crystal	space group	theory	volume [Å3/atom]
Nb₂MoWS₆Se₂	P1	rev-vdW-DF2	19.0
Ba4LiCu2AgAs4	Cm	HSE06 hybrid DFT	30.8